Ba4Zn3CdSn4 (Imm2) by GGA-PBEsol → K_0 39 GPa
RbTe4TlY2 (#187) by GGA-PBEsol → K_0 33 GPa
PtRh2Ti3 (#123) by PET-MAD-S 1.6 (machine-learned potential) → K_0 165 GPa
ordered Hf0.75Zr0.25RuSb (#215) by PET-MAD-S 1.6 (machine-learned potential) → K_0 120 GPa
Al8Au3Ni (#221) by HSE06 hybrid DFT → K_0 116 GPa
BiGaS2 (#13) by GGA-PBEsol → K_0 73 GPa
PbSe5Sr4 (#87) by MACE-MPA-0 (machine-learned potential) → K_0 44 GPa
ClN2Sr2 (#15) by GGA-PBEsol → K_0 49 GPa
LaO8Ta2Y (#5) by GGA-PBEsol → K_0 152 GPa
VRu3 (Pm-3m) by MACE-MPA-0 (machine-learned potential) → K_0 262 GPa
Pt2SiGe3 (Pn-3m) by SevenNet-l3i5 (machine-learned potential) → K_0 116 GPa
CrMo3 (#223) by PET-OMAD-S (machine-learned potential) → K_0 256 GPa